Crystal & Case & Method & h_B above the clean-surface top atomic plane [angstrom] & Distance between B and the closest Ti atom [angstrom] & q$_{Bader}$(B) [e] \\
\hline
transition state for inward diffusion of B at Ti$_5$Si$_3$(0001) with mixed Si/Ti termination & 2.1 B atoms/nm², between its most stable site up to 2.15 Å deep and that 2.15 to 4.3 Å deep & rev-vdW-DF2 & -2.61 & 2.08 & -1.23 \\